Calculated properties

| crystal | space group | case | method | density of states within about 0.4 eV of the Fermi energy [states/eV per atom] |
|---|---|---|---|---|
| CdCu₂GeSe₂Te₂ | Fmm2, No. 42 | Br incorporated on the Te sublattice, on 1 of 8 sublattice sites | PBEsol | 0.298 |